With PBE+D3(BJ), we obtain for PbSnAs2 in R3m a lattice constant a of 4.167 Å, a lattice constant c of 26.81 Å, a density of 5.880 g/cm³ and a mean distance to the nearest neighbour of 2.664 Å. With GGA-PBE, we obtain for ZrNi3C4 in P63/m a lattice constant a of 7.984 Å and a lattice constant c of 2.708 Å.